Cr2FeS4 (space group #227), under uniaxial strain of +1% in the [001] direction, other dimensions fixed by r2SCAN meta-GGA -> calculated band gap 0.00 eV
C20H8I2Mn2O8S2 (space group #2) by LDA+U (remark: doubtful) -> direction-averaged hole mass mh (harmonic mean) 3.621 m_0
GeH3BrClF (space group #62) by r2SCAN+D3(BJ) -> calculated band gap 2.82 eV
CsCrTe2 (space group R3m), -0.5% biaxial strain in the (0001) plane by HSE06 hybrid DFT -> highest spin moment of any atom 3.344 Bohr magnetons
ZnMg5 (space group #51) by DFT (PBEsol) -> ΔEf -0.01 eV per atom
UCo2Ge2 (space group I4/mmm), +2.4% biaxial strain in the (001) plane, other dimensions held by DFT-LDA (remark: doubtful: the run may have ended in a false, metastable or unconverged electronic or spin state) -> magnetization M 0.23 μ_B/atom
Ga4AlInN6 (space group Cmmm) by HSE06 hybrid DFT -> calculated min. direct gap 2.711 eV
Al3Co2W3 (space group #189) by r2SCAN meta-GGA -> ΔEf 0.08 eV per atom
SnFeLaN (space group #129), (100)-layered antiferromagnetic order by DFT (PBEsol) -> atomic volume 18.0 Å3/atom
In4P2BiSb (space group #6) by r2SCAN meta-GGA -> lattice parameter along the a axis 4.416 Å, b 8.869 Å, lattice parameter c 6.320 Å, crystal density 5.715 g/cm³, average nearest-neighbor distance ⟨dNN⟩ 2.671 Å
PdCo3Pt (space group #44), in the unit cell of FeCo3Pd by HISS -> magnetization M 1.37 μ_B/atom
IrMoTaMn (space group #216) by DFT (PBEsol) -> lattice parameter along the a axis 6.185 Å, crystal density 14.71 g/cm³, average nearest-neighbor distance ⟨dNN⟩ 2.678 Å
Rb3ClBr2 (space group #164) by HSE06 hybrid DFT -> calculated min. direct gap 5.482 eV, isotropic shear modulus μ (Hill approximation) 7.07 GPa, polycrystalline Young's modulus (Hill) 18.02 GPa, elastic stiffness constant C11 22.14 GPa, elastic stiffness constant C12 7.54 GPa, elastic stiffness constant C13 10.21 GPa
Ga4TeSe3 (space group Cm), +2.4% uniaxial strain along [010], other dimensions held by PBEsol0 -> calculated min. direct gap 1.891 eV
C13H6F4O4Se (space group P212121) by rVV10 -> lowest optical phonon frequency at Γ (imaginary shown as negative) 11.83 cm^-1
CdPO2F (space group #11) by rev-vdW-DF2 -> direction-averaged hole mass mh (harmonic mean) 1.517 m_0